First-principles data

dried amorphous SiO₂ substrate with exposed, strained silicon sites and 1.4 × 10¹⁴ free OH groups per cm², intact adsorbed AlMe2(OiPr), coverage 0.69 per nm² | r2SCAN on r2SCAN+rVV10 geometries (remark: one small patch, and a learned potential made the glass; the surface is metastable, as it has a lower form; at best metastable, as a reacted form is lower) | shift of the vacuum level by the adsorbate (relative to the adsorbate-free surface): -0.76 eV
bare monoclinic HfO2(-111), intact adsorbed SiMe3Cl, coverage 0.76 per nm² | r2SCAN on r2SCAN+rVV10 geometries (remark: at best metastable, as a reacted form is lower) | shift of the vacuum level by the adsorbate (relative to the adsorbate-free surface): -0.85 eV